Simulation summary

crystal & symmetry & case & functional & remark & result \\
\hline
B2 IrAl & Pm-3m & +2.25% biaxial strain in the (110) plane & WC & without LO-TO splitting & highest phonon wavenumber at q = 0 (without LO–TO splitting) 300 1/cm \\
Ti5Ta & P-1 & - & SevenNet-l3i5 (machine-learned potential) & - & formation enthalpy 0.03 eV per atom \\
ordered In0.25Ga0.75P0.5Sb0.5 & C2 & - & DFT (LDA) & - & hole effective mass (harmonic mean over directions) 0.087 m₀ \\
vanadium disulfide & R3m & uniaxial strain ∥ [1-100]: -3.6%, transverse dimensions constant & r2SCAN+rVV10 & - & average DOS within approximately ±0.2 eV of the Fermi level 0.191 states/eV per atom; average Fermi velocity 1.727 10⁵ m/s; spin polarization around the Fermi energy -62.34 %; largest single-site spin moment (m_max) 0.919 Bohr magnetons; strain energy per atom 13.84 meV per atom; applied uniaxial stress (σ > 0 for tension) -7.193 GPa \\
LiCdPO4 & I-4 & - & DFT-PBEsol & - & K_0 61 GPa \\
nitrosyl fluoride & P2_12_12_1 & - & r2SCAN+D3(BJ) & doubtful: it relaxed to a cell whose proportions differ from the given one's by over 8% & volume 14.0 Å³ per atom \\
W2Nb2CN3 & Amm2 & - & hybrid DFT (HSE06) & doubtful: it includes the strain energy of another functional's geometry & formation enthalpy -0.73 eV per atom \\
PbSiS2Se2 & C2 & - & DFT (r2SCAN) & - & theoretical density 4.429 g/cc; avg. NN distance r_NN 2.243 Å; a 8.347 Å; cell length b 9.698 Å; c 5.836 Å; conventional unit cell angle β 133.5 deg \\
La5Al & Cmmm & - & hybrid DFT (HSE06) & doubtful: it includes the strain energy of another functional's geometry & formation enthalpy -0.10 eV per atom \\
SrZrPd2 & P4/mmm & - & hybrid DFT (HSE06) & - & formation enthalpy -0.71 eV per atom \\
Cu2SiSe2Te & Imm2 & with the lattice vectors of Cu2GeSe2Te & hybrid DFT (HSE06) & - & computed E_gap 0.90 eV \\
NbW & Fd-3m & - & DFT (LDA) & without LO-TO splitting & highest phonon wavenumber at q = 0 (without LO–TO splitting) 256 1/cm \\
rubidium hydride & R3m & - & DFT (r2SCAN) & without LO-TO splitting & highest phonon wavenumber at q = 0 (without LO–TO splitting) 767 1/cm \\
Bi2Sb4O8S & P-1 & - & AM05 & - & hole effective mass (harmonic mean over directions) 0.992 m₀ \\
MoIr4Al5 & P4/mmm & - & MACE-MPA-0 (machine-learned potential) & without LO-TO splitting & highest phonon wavenumber at q = 0 (without LO–TO splitting) 381 1/cm \\
NbFe2 & I4/mmm & - & optB88-vdW & - & computed E_gap 0.00 eV \\
Ti5Cu & Cmmm & - & optB88-vdW & - & average DOS within approximately ±0.2 eV of the Fermi level 1.565 states/eV per atom \\
ScLiTe2 & R3m & - & TASK & - & electron band mass 0.82 m₀ \\
ordered Ba0.5Sr0.5F & C2/m & - & optB88-vdW & - & average DOS within approximately ±0.4 eV of the Fermi level 0.362 states/eV per atom \\
Ti2Zr3WC3 & P3m1 & - & HSE12s+SOC & - & average DOS within approximately ±0.2 eV of the Fermi level 0.484 states/eV per atom \\
RuRh & Pmma & - & AM05 & - & average DOS within approximately ±0.2 eV of the Fermi level 1.128 states/eV per atom; average Fermi velocity 4.050 10⁵ m/s \\
La4Y2O9 & P-3m1 & - & DFT (r2SCAN) & - & hole effective mass (harmonic mean over directions) 2.157 m₀ \\
Mg2OS & Pmmn & +1.6% biaxial strain in the (001) plane & HSE06+BSE & - & n(589 nm) with excitonic effects 2.284 \\
AsSeCl & P2_1/m & - & DFT (LDA) & - & electron band mass 0.26 m₀ \\